{"formula": "an intermediate of the gas-phase ligand exchange SnCl2 + Al(C2H5)3 → Sn(C2H5)Cl + Al(C2H5)2Cl", "case": "singlet, with both the old and the new bonds", "xc": "ωB97M-V//ωB97X-D3(BJ)", "remark": "not checked against measurements", "enthalpy change from the free reactants at 298 K [kJ/mol]": -93.3}
{"formula": "polar orthorhombic (Pca21) Hf0.5Zr0.5O2 with Zn on 6.25% of the cation sites and W on 6.25% of the cation sites", "case": "stress-free, one quasi-random Hf14Zr14Zn2W2O64 cell", "xc": "LDA", "mean static dielectric constant at fixed strain": 24.0, "εaa(0) at fixed strain, a being the long axis": 21.2, "b-axis static k value at fixed strain": 26.6, "low-frequency dielectric constant along [001], the polar axis, at constant strain": 24.3}
{"formula": "bare rutile-phase TiO2 (110) substrate", "case": "C atom (in C2H5Zn; bonded to 3 H and C) of the adsorbed product of the step ZnEt2 → ZnEt* + Et*, surface coverage 0.87 nm⁻²", "xc": "PBEsol ΔSCF on r²SCAN+rVV10 geometries", "remark": "not checked against measurements; the product may have lower forms", "core-level C 1s binding-energy shift relative to C bonded to 3 H and C in gaseous ZnEt2 [eV]": -0.32}
{"formula": "amorphous In-Ga mixed oxide with a molar In-to-Ga ratio of 1:1", "case": "O atom (neighbours Ga at 1.84 Å (which has 3 O), Ga at 1.87 Å (5 O), In at 2.18 Å (5 O); 3.15 Å from the defect) at an O vacancy holding one H (charge 0; as H on metal; the missing O was bonded to 1 In and 2 Ga; nearest metals Ga at 1.8 Å, In at 2.1 Å, Ga at 2.8 Å, In at 3.5 Å and Ga at 3.7 Å)", "xc": "r²SCAN", "remark": "not checked against measurements; a learned potential made the glass; it may ionize in a larger cell; this form is never the stable one in HSE06", "¹⁷O Fermi contact term [MHz]": -56.5, "¹⁷O HFC tensor principal value of least magnitude [MHz]": -45.0, "intermediate-magnitude principal value of the ¹⁷O hyperfine tensor [MHz]": -46.0, "principal ¹⁷O HFCC (largest in magnitude) [MHz]": -78.5}
{"formula": "monoclinic zirconium oxide", "case": "vacancy on the O sublattice next to Al at the Zr position, charge +2, spin 1/2, on the O site with 3 Zr at a mean 2.09 Å, about C1 symmetry, nucleus: O with 1 Al at 1.85 Å and 2 Zr at 2.09 to 2.20 Å, 2.38 Å from the atom with the most spin", "xc": "PBEsol on HSE06 geometries", "isotropic part of the ¹⁷O hyperfine tensor [MHz]": -27.3, "¹⁷O anisotropic hfi parameter (A∥ − a)/2 [MHz]": -26.8, "¹⁷O quadrupolar coupling constant CQ [MHz]": -3.14, "site spin magnetisation (Voronoi-cell integration) [electrons]": 0.173}
{"formula": "hcp cobalt metal", "sg": "P63/mmc", "case": "Co-vacancy-assisted migration of Co-site Ga, path: the lowest for long-range travel", "xc": "RPBE", "remark": "a rival form or path lies close; this method missed its lab check", "lowest eigenvalue of the saddle-point elastic dipole tensor relative to the orientation-averaged ground state (positive for lattice expansion) [eV]": -1.1, "intermediate principal component of the activation elastic dipole, saddle point minus orientation-averaged ground state (positive if it expands the crystal) [eV]": -0.4, "highest principal value of the activation elastic dipole tensor (saddle point minus orientation-averaged ground state, positive for expansion) [eV]": 8.2}
{"formula": "amorphous In-Zn mixed oxide with a molar In-to-Zn ratio of 5:1", "case": "O atom (bonded to 3 In and 1 Zn; 3.98 Å from the defect) (the higher in coupling of 2 such) at interstitial H (charge +1; as a hydroxyl; nearest metals In at 2.6 Å, In at 2.7 Å, In at 2.7 Å, In at 2.8 Å and In at 2.8 Å)", "xc": "LAK on r²SCAN geometries", "remark": "such values missed their lab check; a learned potential made the glass", "¹⁷O quadrupole coupling constant (C_Q) [MHz]": 3.86}
{"formula": "Ar at the Σ7 (321)[-111] symmetric tilt grain boundary in bcc Mo", "case": "most stable site, one solute atom per 0.93 nm²", "xc": "r²SCAN", "solute-to-nearest-Mo distance for the Ar solute [angstrom]": 2.65, "Q_Bader(Ar solute) [e]": -0.22, "Voronoi volume VV of solute Ar [Å3]": 20.2}
{"formula": "bare Cu(100) surface", "case": "O atom (bonded to C, and to Cu of the surface) of intact adsorbed acetic acid, surface coverage 0.99 nm⁻²", "xc": "r²SCAN ΔSCF on r²SCAN+rVV10 geometries", "remark": "not checked against measurements", "O 1s binding energy shift relative to O bonded to C in gas-phase AcOH (work function of the adsorbate-free surface added) [eV]": -1.24, "O 1s BE shift, initial-state part (adsorbate-free surface WF added, reference: O bonded to C in gas-phase AcOH) [eV]": 1.77, "O 1s BE shift due to final-state effects, referenced to O bound to C in AcOH vapor (WF of the adsorbate-free surface added to the BE) [eV]": -3.01}
{"formula": "cobalt disilicide", "sg": "Fm-3m", "case": "decohesion at a (111) layer of selenium atoms substituting for silicon, fluorite (C1) structure, 2.05 Se atoms/nm², i.e. 1 per 4 primitive cells of the cleavage plane, no net charge in the cell, fracture between atomic planes separated by 1.53 Å, both surfaces terminated by Si", "xc": "r²SCAN", "rigid decohesion energy at an opening of 0.25 Å [J/m²]": 0.350, "rigid decohesion energy at an opening of 0.45 Å [J/m²]": 0.839, "rigid decohesion energy at an opening of 0.65 Å [J/m²]": 1.330, "rigid decohesion energy at an opening of 0.9 Å [J/m²]": 1.846, "rigid decohesion energy at an opening of 1.4 Å [J/m²]": 2.409, "rigid decohesion energy at an opening of 2.2 Å [J/m²]": 2.627}
{"formula": "Ni3Al", "sg": "Pm-3m", "case": "S trapped at a vacancy of Ni, S next to 8 Ni and 4 Al, including the vacancy's formation, S taken from S2 gas, removed Ni referred to the pure element", "xc": "r²SCAN+rVV10 on rescaled r²SCAN geometries", "remark": "not checked against measurements; run without spin, though r2SCAN would give the crystal moments", "energy of solution ΔE_sol (ZPE not included) [eV]": -0.48, "solution energy including r2SCAN zero-point energy [eV]": -0.47}
{"formula": "SnS-type SiGeSeTe monolayer with Si and Te on top and Ge and Se on the bottom", "case": "lowest form kept from a search in a 2×2 cell, on the polar form's lattice, space group Pm", "xc": "r²SCAN+rVV10", "remark": "not checked against measurements; only roughly relaxed, and may have returned to the polar or another known form", "magnitude of the electrostatic potential step across it [V]": 0.18, "thickness between the outermost atomic planes [angstrom]": 2.68}
{"formula": "monoclinic HfO2(001) sandwiched between Ti3AlC(001) electrodes", "case": "O atom (bonded to 3 Hf at 2.00 to 2.14 Å; 2.7 Å from the defect's centre; 4.3 Å into the monoclinic HfO2(001) from the electrode's outer plane) at Mg on Hf's site (2.9 Å into the monoclinic HfO2(001) from the electrode's outer plane) in a stack", "xc": "LAK ΔSCF on r²SCAN geometries", "remark": "atoms' shifts narrowly missed their lab check; one small model of the interface; the stack's own moments are left out", "EB(O 1s, with defect) − EB(O 1s, same atom without defect) [eV]": -0.60}
{"formula": "bare m-HfO2(001) surface", "case": "surface Hf atom (bonded to 4 O, and to 2 C of the adsorbate; 0.8 Å below the adsorbate-free surface's top heavy atom) beside intact adsorbed RuCp2, surface coverage 0.95 nm⁻²", "xc": "r²SCAN ΔSCF on r²SCAN+rVV10 geometries", "remark": "its lab check passed, but had no case like this; the surface is metastable, as it has a lower form; its calibration, in a metal, may not carry over; a bond of the surface opens; less sure, as electrons probably drifted into a level that the hole pulls down; less sure for a transition metal in a compound", "Hf 4f7/2 BE (vs. E_vac of the adsorbate-free surface, one-point calibration to experiment) [eV]": 22.20}
{"formula": "SnO2 (amorphous)", "case": "one H2O molecule, guest in the most stable position of one cell, its centre 2.27 Å from the nearest atom of the empty glass, nearest guest–host pair H–O at 1.40 Å", "xc": "PBE0-D3(BJ) on r²SCAN+rVV10 geometries", "remark": "not checked against measurements; a learned potential made the glass; for the intact gas, which may also react with the glass", "insertion energy (from the gas phase, negative when bound) [eV]": -0.60}
{"formula": "Mo atom inserted into amorphous GeSe", "case": "charge state q = 0, lowest-energy site per supercell, averaged over supercells", "xc": "PBEsol on r²SCAN geometries", "remark": "not checked against measurements; a learned potential made the glass", "E_sol (ref. bulk Mo) [eV]": 0.29, "solution energy referenced to the isolated Mo atom [eV]": -6.82}
{"formula": "bare β-Ga2O3(010)", "case": "ordered monolayer of the thiol C18H38S (R-SH → RS* + H*, R = octadecyl, H* on a surface anion), molecular coverage 4.37 nm⁻², 3 per periodic cell", "xc": "rev-vdW-DF2", "remark": "not checked against measurements; the uncoated surface has a lower, rebuilt form", "grafting energy per molecule from the vapour onto the ungrafted surface (favourable when negative) [eV]": -3.35, "area-normalized reaction energy with respect to the uncoated substrate and the vapor (negative values favorable) [eV/nm²]": -14.6}
{"formula": "amorphous In-Zn mixed oxide with a molar In-to-Zn ratio of 1:2", "case": "In atom (bonded to 5 O at 2.06 to 2.29 Å), sample 4, generated by quenching, no defect introduced", "xc": "r²SCAN with semicore states", "remark": "such values missed their lab check, which had only other elements; a learned potential made the glass", "C_Q(¹¹⁵In) [MHz]": -76}
{"formula": "c-indium sesquioxide", "case": "Sn at the In position next to Mg at the In position, defect charge +1, S = 1/2, In positions (6 × O, d_avg = 2.18 Å) and (6 × O, d_avg = 2.19 Å), ~C1 point symmetry", "xc": "PBEsol on HSE06 geometries", "total indium spin population [electrons]": -0.01, "total magnesium spin population [electrons]": -0.01, "total oxygen spin population [electrons]": 1.02, "total tin spin population [electrons]": 0.00}
{"formula": "uncovered (100) face of Si0.5Ge0.5, reconstructed into asymmetric dimers with primitive (2×2) periodicity", "case": "Si atom (bonded to 3 Cl and Si) of intact adsorbed Si2Cl6, surface coverage 0.82 nm⁻²", "xc": "PBEsol ΔSCF on r²SCAN+rVV10 geometries", "remark": "its lab check passed, but had no case like this; one random arrangement of the alloy; at best metastable, as a reacted form is lower", "Si 2p3/2 BE (vs. E_vac of the adsorbate-free surface, one-point calibration to experiment) [eV]": 106.69, "ΔBE(Si 2p3/2) vs. the substrate peak [eV]": 2.39}
{"formula": "Si4O5N2 on Si(001)", "case": "Si dangling bond (backed by three Si, a model of the Pb1 centre) with Al in place of the Si near the interface, 1.1 Å into the Si from interface 2", "xc": "HSE06", "remark": "one site in one model", "total spin moment in charge state +1 [Bohr magnetons]": 1, "Al–O bond length, the shortest bond of the Al atom, in charge state +1 [angstrom]": 2.010, "IAO-based partial atomic charge on Al at total charge +1 [e]": 0.24, "largest Hirshfeld atomic magnetic moment, on Al, in charge state +1 [Bohr magnetons]": 0.50}
{"formula": "clean ruthenium (10-10) surface", "case": "ordered monolayer of the amine C6H7N (R-NH2 → RNH2*, R = phenyl), molecular coverage 4.36 nm⁻², 2 per periodic cell", "xc": "rev-vdW-DF2", "remark": "this kind of calculation missed its lab check; such changes were mostly too negative", "work function shift ΔΦ on coating [eV]": -2.18}
{"formula": "a-In–Ga–Zn–O with cation ratio In:Ga:Zn = 3:2:1", "case": "Ga atom (bonded to 4 O at 1.82 to 1.88 Å), sample 4, generated by quenching, no defect introduced", "xc": "LAK on r²SCAN geometries", "remark": "such values missed their lab check; a learned potential made the glass", "gallium-71 quadrupolar coupling C_Q [MHz]": 10.0}
{"formula": "Si3H8* → SiH3SiH2SiH2* + H* on Nb-precovered, Si-terminated NbSi2(10-12) (16.9 Nb/nm²)", "case": "periodic surface cell of 1.53 square nanometres", "xc": "harmonic transition-state theory on r²SCAN+rVV10//rev-vdW-DF2", "remark": "the same calculation in rev-vdW-DF2 missed its lab check on clean surfaces' barriers; the surface itself rearranges; the layer rearranges into a lower form than its reference; an adsorbed state may be short-lived; the layer is metastable; no saddle, as the path falls straight to the products; may be too fast, as any rise to the separated fragments isn't counted; a reactant or product has no intact minimum; further bonds break past the saddle", "log10 of the reverse rate constant in s⁻¹ at 300 °C, per site at unit coverages": -10.6}
{"formula": "trimolybdenum silicide", "sg": "Pm-3n", "case": "Ag at the Si position, chemical-potential range limited by precipitation of the pure elements or by vacancies forming spontaneously, without other compounds as competing phases", "xc": "PBEsol on r²SCAN geometries", "remark": "not checked against measurements", "defect formation energy of dissolved Ag, Mo-rich chemical potentials, bulk Ag reference [eV]": 1.24, "defect formation energy of dissolved Ag, Si-rich chemical potentials, bulk Ag reference [eV]": 2.72}
{"formula": "zinc-blende GaAs", "sg": "F-43m", "case": "Sn on Ga's site next to interstitial H, charge +1, spin 1/2, about C3v symmetry, nucleus: Ga with 4 As at 2.44 to 2.48 Å and 1 H at 2.74 Å, 4.1 Å from the atom with the most spin, mean of 3 alike", "xc": "DD-PBE0 on HSE06 geometries", "remark": "this charge is never the stable one; the isotropic part lacks core polarization", "⁶⁹Ga isotropic hyperfine coupling [MHz]": 61.3, "⁶⁹Ga anisotropic hyperfine parameter b (A∥ = a + 2b) [MHz]": 2.65}
{"formula": "one H2S molecule on free-standing monolayer h-BN with a triangular 16-atom hole (ten B and six N) whose 12 rim atoms are replaced by O", "case": "held in the shallow physisorption minimum on the upper side, the relaxed defect lacking up-down symmetry", "xc": "HSE06-D3(BJ) on r²SCAN+rVV10 geometries", "calculated Γ–Γ electronic gap with 112 membrane atoms per supercell [eV]": 5.40}
{"formula": "(10-10) α-quartz SiO2 bearing 7.6 vicinal OH groups per nm²", "case": "etch step (*O)3Si(OH) + HF(g) + HF(g) → (*O)2SiF(OH) + *OH + HF(g) (HF breaking the Si-O back bond, with a second HF as the proton's relay), lateral cell size: 1.31 nm²", "xc": "rev-vdW-DF2//r²SCAN+rVV10", "remark": "r2SCAN+rVV10 missed its lab check on barriers; a better way to the gas may need less", "effective barrier (largest energy rise from an earlier to a later state along the pathway, including desorption) [eV]": 2.56}
{"formula": "amorphous In-Zn oxide (In:Zn = 1:1)", "case": "O atom (bonded to 4 In; 3.24 Å from the defect) at an O vacancy (charge +2; the missing O was bonded to 2 In and 2 Zn; nearest metals Zn at 2.4 Å, In at 2.5 Å, Zn at 2.7 Å, In at 2.8 Å and Zn at 2.9 Å)", "xc": "r²SCAN", "remark": "not checked against measurements; a learned potential made the glass; without the cell's charged background, about 0.2 eV higher per unit of positive charge; with the core hole its sign may differ", "initial-state O 1s core-level shift (CLS) from the mean O binding energy in the defect-free film [eV]": 0.00, "change in the atom's initial-state O 1s binding energy on introducing the defect [eV]": 0.12}
{"formula": "bare Pnma-NiSi(010) (shortest cell edge along b)", "case": "surface Si atom (bonded to 4 Ni and Si, and to O of the adsorbate; 0.1 Å above the adsorbate-free surface's top heavy atom; one of 3 alike) beside intact adsorbed Ti(OMe)4, surface coverage 0.89 nm⁻²", "xc": "r²SCAN on r²SCAN+rVV10 geometries", "remark": "the thin slab distorts; the surface is metastable, as it has a lower form; partly dissociated, with a bond stretched by over 18%", "Bader effective charge of silicon in the ground state [e]": 0.94, "Bader charge on Si in the core-hole state, including the charge of the hole [e]": 0.24, "difference between the highest and lowest initial-state Si 2p3/2 shifts of like atoms [eV]": 0.08}
{"formula": "borosilicate glass with four B to 15 Si (modelled as Si30B8O72)", "case": "one CO2 molecule, at one cell's bottleneck, in a ring of 6 Si, 2 B and 8 O atoms, centred 1.98 Å from the nearest atom of the undisturbed glass, closest contact C to O 2.32 Å", "xc": "r²SCAN+rVV10", "remark": "the glass is a bond-switching model", "jump distance [angstrom]": 3.9, "largest shift in position of a glass atom from before to after the hop [angstrom]": 0.6, "energy barrier for that single jump from its higher-energy side at coarser settings [eV]": 0.45, "diffusion barrier of that individual hop from its more stable site, with coarser settings [eV]": 0.90}
{"formula": "Zn substituting for In, with H added, near the a-HfO2/a-In2O3 interface", "case": "3.1 Å from interface 1 on the amorphous In2O3 side", "xc": "HISS", "remark": "one site in one model; includes a wider rearrangement of the stack; its depth differs with its charge; not checked against measurements", "binding energy of H relative to a free H atom (positive if bound), charge state 0 before and after binding [eV]": 5.85}